{"formula": "HgAu2Se2", "sg": "Cmce, orthorhombic", "xc": "r2SCAN+rVV10", "O2 uptake by weight in the first reaction step [%]": 3.5}
{"formula": "CsCu3Te2", "sg": "C2/m, monoclinic", "xc": "r2SCAN+rVV10", "O2 uptake by weight in the first reaction step [%]": 1.7}
{"formula": "Rb8As2Te9", "sg": "P-1", "xc": "r2SCAN+rVV10", "O2 uptake by weight in the first reaction step [%]": 3.2}
{"formula": "CsCd2Se3", "sg": "P1, triclinic", "xc": "r2SCAN+rVV10", "O2 uptake by weight in the first reaction step [%]": 6.9}
{"formula": "TlSe-type TlInS2", "sg": "I4/mcm, tetragonal", "xc": "r2SCAN+rVV10", "O2 uptake by weight in the first reaction step [%]": 33.4}
{"formula": "Tl2HgSnS4", "sg": "I-42m, tetragonal", "xc": "r²SCAN", "O2 uptake by weight in the first reaction step [%]": 11.2}
{"formula": "KScSn2S6", "sg": "C2/m, monoclinic", "xc": "r2SCAN+rVV10", "O2 uptake by weight in the first reaction step [%]": 3.1}
{"formula": "HgSeS2", "sg": "C2/c, monoclinic", "xc": "r²SCAN", "O2 uptake by weight in the first reaction step [%]": 9.3}